Simulation summary

ordered SnSe0.4Te0.6 in R-3m, ε_[0001] = +2.4%, uniaxial; r2SCAN; mean transverse strain: -0.793 %